Calculated properties

* BaMnPdAs2 (I-4m2): r2SCAN largest sphere-integrated spin magnetisation 3.82 μB
* Ca3MnN3 (P63/m): r2SCAN largest sphere-integrated spin magnetisation 1.56 μB
* PtLi3O4 (P2/c): r2SCAN largest sphere-integrated spin magnetisation 0.27 μB
* 3R-tantalum diselenide (R3m): r2SCAN+rVV10 largest sphere-integrated spin magnetisation 0.40 μB
* Mn2O5P (C2/c): r2SCAN+U largest sphere-integrated spin magnetisation 4.22 μB, total energy of the lowest non-AM ordering minus that of the lowest AM ordering -0.2 meV per magnetic atom
* NiRhF4 (P-1): r2SCAN+U largest sphere-integrated spin magnetisation 1.72 μB
* Ir5NiCr6 (Immm): r2SCAN largest sphere-integrated spin magnetisation 2.61 μB, total energy of the lowest non-AM ordering minus that of the lowest AM ordering -197 meV per magnetic atom
* Al2Rh3Mn (P4/mmm): r2SCAN largest sphere-integrated spin magnetisation 3.98 μB